Compound & Functional & Remark & Result \\
\hline
Au(111)/ScN(001) (rock salt structure) interface & r²SCAN+rVV10 & - & interfacial distance 2.75 Å \\
GaAs(100) (F-43m) covered by CdSnP2(100) (I-42d), lattice match 2 & r²SCAN+rVV10 & not checked against measurements & ΔE_v (film relative to the substrate) -0.29 eV; ΔE_c (film relative to the substrate) -0.38 eV \\
crystalline TaZr on amorphous Al2O3 with 2 O/nm² between them & r²SCAN & a learned potential made the glass; this method failed its lab check & effective work function of the metal on the dielectric 3.773 eV \\
Si(111)/ScSi interface, with B segregated at the interface & r²SCAN with HSE06 band edges & this method failed its lab check & φ_Bn 0.47 eV; φ_Bp 0.65 eV \\
crystalline OsW on top of a-Al2O3, interfacial oxygen 7 nm⁻² & r²SCAN with HSE06 band edges & a learned potential made the glass; doubtful & φ_Bp 3.147 eV \\
Nb6C5(11-1) (C2/m)/InP(110) (F-43m) junction & r²SCAN+rVV10 & - & minimum atom–atom distance between film and substrate 2.49 Å; interface dipole potential -1.10 eV \\
Ti3B4(001) (Immm) contact to ZrMo2O8(001) (C2/c) & r²SCAN+rVV10 with HSE06 band edges & this method failed a lab check: a barrier's change between two metals on one substrate & φ_Bn 0.48 eV; φ_Bp 3.85 eV \\
Hf2Ga3 on β-Ga2O3(100) & r²SCAN with HSE06 band edges & this method failed its lab check & φ_Bn 0.08 eV; φ_Bp 4.11 eV \\